HfSSe (#156) | rVV10 | volume per atom 24 Å³/atom
Rh$_3$NiGa$_2$ (#164), strained +2.25% in shear between [0001] and [11$\bar{2}$0] | vdW-DF-cx | density of electronic states g(E) within roughly 0.2 eV on either side of the Fermi level 0.971 states/eV per atom | spin polarization near the Fermi level -27.09 % | maximum spin magnetic moment on a single atom 0.471 μ_B
ordered ScTa$_{0.5}$Nb$_{0.5}$Ge (#115) | MVS | density of electronic states g(E) within roughly 0.2 eV on either side of the Fermi level 0.898 states/eV per atom
Mg$_4$GeSe$_3$S$_2$ (#8) | GGA-PBEsol (remark: doubtful) | average electron effective mass 0.14 m_0